Calculations on partially F-substituted Si(100)-(2×1):Br (one Br per dimer atom, 3.4 Br nm⁻² exchanged for F) (1.18 nm^2 surface supercell) with r²SCAN+rVV10 yield a broken backbonds per supercell of 0.

Calculations on the (Sr_Hf–La_Zr) defect complex in HZO (HfZrO4) in Pc (ordered phase of the alloy, minimum-energy defect configuration at each q) with HSE06 (remark: not checked against measurements) yield a hydrostatic strain-induced shift in formation energy for charge state q = -1 at ΔV/V = -1.5%, with EF at the valence band maximum of 587 meV, a hydrostatic strain-induced shift in formation energy for charge state q = -1 at ΔV/V = +1.5%, with EF at the valence band maximum of -566 meV, a ΔE_form (-2% biaxial strain, (001) plane, q = -1, EF at VBM) of 933 meV, a ΔE_form (+2% biaxial strain, (001) plane, q = -1, EF at VBM) of -902 meV, a change in defect formation energy at -1% strain under uniaxial stress along [100], charge state -1, Fermi level at the VBM of 72 meV and a change in defect formation energy at +1% strain under uniaxial stress along [100], charge state -1, Fermi level at the VBM of -77 meV.

Calculations on vanadium (V, which isn't a vacancy) on Si's site next to a vacancy of C in 4H-SiC in P63mc (4H polytype, charge +2, spin 1/2, on the hexagonal site of C and the quasi-cubic site of Si, about Cs symmetry, nucleus: Si with 4 C at 1.88 to 1.91 Å, 3.31 Å from the atom with the most spin) with HSE06 yield a Voronoi spin population of the atom of 0.009 electrons, a s-orbital spin population in the atom's PAW sphere of 0.003 electrons and a p-orbital spin population in the atom's PAW sphere of 0.005 electrons.

With r²SCAN+rVV10, we obtain for a gain peak (mostly the umbrella of CH3 bonded to Si) in the infrared difference spectrum (after less before, reacting groups only, field normal to the surface, 20 cm-1 line width) of the step O-H* + SiMe3(NMe2) → O-SiMe3* + HNMe2 on Si0.5Ge0.5(100) with each dimer bearing OH at its Si end and H at its Ge end, on alternating sides from dimer to dimer along the row (supercell cross-section 1.2 nm²) (remark: not checked against measurements; one random arrangement of the alloy; the product may have lower forms) an increase in infrared intensity per cell (equivalent single line of the same height) of 29 km/mol.